Calculated properties

Compound, Case, lab value, Functional, Result
wurtzite SiC, "(11-20) slab, hydrogen-terminated film, 6.2 Å thick", -, GGA-PBEsol, E_surf with the bulk solid and H2 molecules as reference states 0.001 J m⁻²
B1 PbS, "(001) slab, film 18.0 angstroms in thickness", PbS (Fm-3m): ionisation energy = 5 eV (photoemission threshold), HSE, ionization potential 4.87 eV